Calculated properties

* interstitial H near the interface of Si3N4 on Si(001), 0.4 Å into the amorphous Si3N4 from interface 1, bonded to 1 N at charge +1, bonded to 1 Si at charge -1, Fermi level at the VBM of Si, against H2 molecules: r2SCAN (remark: one site in one model; its depth differs with its charge; not checked against measurements) ΔE_f, charge state +1 -0.06 eV
* gaseous Ti(NMe2), name: (dimethylamido)titanium: binary-encounter-Bethe (BEB) theory on G0W0 levels//ωB97X-D3(BJ) (remark: not checked against measurements; a ground state's spin is unsure) total ionisation cross section σ_ion for 50 eV electrons 14.1 Å², total ionisation cross section σ_ion for 70 eV electrons 14.5 Å², total ionisation cross section σ_ion for 100 eV electrons 13.9 Å², total ionisation cross section σ_ion for 200 eV electrons 10.9 Å², total ionisation cross section σ_ion for 500 eV electrons 6.40 Å², total ionisation cross section σ_ion for 1000 eV electrons 3.88 Å²